Computed values

Compound	Symmetry	System	Theory	Result
YSc2N3	P-3m1	O substituting for N (next to 3 Sc and 3 Y), 1 in 12	PBEsol	lattice parameter a 3.247 Å; cell parameter along the c axis 7.953 Å; average distance from the impurity site to the 6 nearest atoms 2.343 Å; per-atom volume change ΔV/V0 -0.553 %
SrTl	P4/mmm	K substituting for Sr, under +2.4% of biaxial strain in the (001) plane, 1 in 16	PBEsol	lattice parameter a 4.121 Å; cell parameter along the c axis 3.905 Å; average distance from the impurity site to the 14 nearest atoms 3.758 Å; per-atom volume change ΔV/V0 0.318 %
trigonal Mo2SSe2Te	P3m1	Te-site Cl, +1.6% (0001) epitaxial strain, dopant fraction 1/4	PBE+D3(BJ)	lattice parameter a 3.349 Å; cell parameter along the c axis 12.69 Å; average distance from the impurity site to the 3 nearest atoms 2.481 Å; per-atom volume change ΔV/V0 -0.220 %
trigonal GaGe2SbTe5	P3m1	Sb-site Sn, on 1 of 4 sublattice sites	rVV10	lattice parameter a 4.269 Å; cell parameter along the c axis 17.03 Å; average distance from the impurity site to the 6 nearest atoms 3.159 Å; per-atom volume change ΔV/V0 -0.239 %
monoclinic Ta3CN2	Cm	-	PBEsol	lattice parameter a 7.676 Å; unit-cell parameter b 2.958 Å; cell parameter along the c axis 5.862 Å; density 14.91 g/cm3; avg. NN distance rNN 2.218 Å; β (conventional cell) 102.7 °
orthorhombic AgPt3	Cmmm	(110) biaxial strain, ε∥ = +0.5%	PBEsol	lattice parameter a 5.544 Å; unit-cell parameter b 5.599 Å; cell parameter along the c axis 3.959 Å
trigonal ordered NbS0.5Se1.5	P3m1	S-site P, on 1 of 4 sublattice sites	PBE+D3(BJ)	lattice parameter a 3.422 Å; cell parameter along the c axis 12.30 Å; average distance from the impurity site to the 3 nearest atoms 2.441 Å; per-atom volume change ΔV/V0 0.753 %
AuS	-	(10-10) film, about 10 Å thick	PBEsol	lattice parameter a 3.838 Å; unit-cell parameter b 6.787 Å; avg. NN distance rNN 2.365 Å; vertical distance between the top and bottom atoms 8.029 Å